First-principles data

1. H at the Σ5 (210)[001] symmetric tilt grain boundary in fcc Au, one solute atom per 0.76 nm²: r2SCAN meta-GGA (remark: this method missed its lab check) E_seg at the most stable segregation site, relative to an interstitial site in bulk Au (negative if bound) -0.38 eV